{"compound": "YSn2TaN4", "space_group": "C2/c", "method": "r2SCAN+rVV10", "formation energy [eV/atom]": -0.75}
{"compound": "LaCoInO5", "space_group": "P21/c", "method": "r2SCAN+U", "formation energy [eV/atom]": -2.06}
{"compound": "MgSm2S4", "space_group": "Fd-3m, cubic", "method": "r²SCAN", "formation energy [eV/atom]": -2.14}
{"compound": "CaRu2O5", "space_group": "Cmcm", "method": "r²SCAN", "formation energy [eV/atom]": -1.64}
{"compound": "MoNbC2", "space_group": "R-3m, rhombohedral", "method": "r²SCAN", "formation energy [eV/atom]": -0.31}
{"compound": "Al2ZnSrS5", "space_group": "Pna21, orthorhombic", "method": "r²SCAN", "formation energy [eV/atom]": -1.45}
{"compound": "ZrTiMn2Ge2", "space_group": "Pmc21", "method": "r²SCAN", "formation energy [eV/atom]": -0.61}
{"compound": "AlSi5B23", "space_group": "Cm, monoclinic", "method": "r2SCAN+rVV10", "formation energy [eV/atom]": -0.01}
{"compound": "NbCu2SbO6", "space_group": "C2/m, monoclinic", "method": "SCAN", "formation energy [eV/atom]": -1.62}
{"compound": "BaSi2As2", "space_group": "P42mc, tetragonal", "method": "r²SCAN", "formation energy [eV/atom]": -0.65}
{"compound": "AuNaTe", "space_group": "P63/mmc, hexagonal", "method": "r2SCAN+rVV10", "formation energy [eV/atom]": -0.57}
{"compound": "Mg6As", "space_group": "C2/m", "method": "r²SCAN", "formation energy [eV/atom]": -0.23}
{"compound": "Ti4GeN2", "space_group": "Cmcm", "method": "r²SCAN", "formation energy [eV/atom]": -1.41}
{"compound": "Al9Ga6RuSc16", "space_group": "Fm-3m, cubic", "method": "r²SCAN", "formation energy [eV/atom]": -0.54}
{"compound": "SnPdCoSc", "space_group": "P4/nmm, tetragonal", "method": "r²SCAN", "formation energy [eV/atom]": -0.65}
{"compound": "Rb3FrO", "space_group": "Pm-3m, cubic", "method": "r²SCAN", "formation energy [eV/atom]": -0.38}